Calculated properties

Crystal & Case & Theory & Remark & High-frequency dielectric constant perpendicular to the c axis & out-of-plane optical dielectric constant (parallel to c) \\
\hline
wurtzite-structure ZnO containing 16.7 at.% sodium and 16.7 at.% indium relative to total cations & zero pressure, one Zn₃₂Na₈In₈O₄₈ SQS & r²SCAN & the same calculation in r2SCAN+rVV10 missed its lab check; the gap is narrow, which makes responses unsure & 4.61 & 4.74 \\
wurtzite GaN with Ca on 12.5% of the cation sites and Ge on 12.5% of the cation sites & stress-free, one quasi-random Ga36Ca6Ge6N48 cell & GGA-PBEsol & the same calculation in r2SCAN+rVV10 missed its lab check & 6.13 & 6.26 \\